Simulation summary

A V_Zr center in m-ZrO2 was studied in r²SCAN (remark: the host may rearrange around v_Zr(-1); v_Zr can rearrange into a lower defect), where its metastable transition level above valence band (-1/-2) equals 1.31 eV.